According to r²SCAN-D4//ωB97X-D3(BJ), the gas-phase conversion of AlCl3 to Al(SiCl3)Cl2 via silylation by SiHCl3 with release of HCl (remark: not checked against measurements) has an enthalpy of reaction at 298 K of 147.1 kJ mol⁻¹.
At the r²SCAN + Landauer transport level, the asymmetric 21.8° grain boundary (1 -5 3)/(1 -17 5) (Σ21) in CsCl-type RhAl (remark: this method missed its lab check on pure metals' clean boundaries) shows a specific resistance of 3.12 fΩ m², an average electron reflection coefficient, incident from the (1 -5 3) grain of 56.6 %, an average electron reflection coefficient, incident from the (1 -17 5) grain of 59.1 % and a specific Landauer conductance (per unit area) of 0.1853 ×10¹⁵ S/m².
According to CCSD(T)//ωB97X-D3(BJ), the polar dissociation of an isolated SbBr2(NH2) molecule to SbBr(NH2)⁺ and Br⁻ by electron impact (remark: not checked against measurements) has a thermochemical threshold at 0 K of 6.81 eV.
At the harmonic transition-state theory on r²SCAN+rVV10//rev-vdW-DF2 level, the dissociation of Ta(NH2)I* into Ta(NH)I* and H* on N-terminated ε-TaN(10-11) (remark: the same calculation in rev-vdW-DF2 missed its lab check on barriers) shows a log10(k1/s⁻¹), forward step, T = 200 °C of 5.2, a log10(k1/s⁻¹), forward step, T = 300 °C of 6.5, a log10(k1/s⁻¹), forward step, T = 400 °C of 7.5 and a log10 of the reverse reaction rate per site in s⁻¹ at unit coverages and 300 °C of -3.8.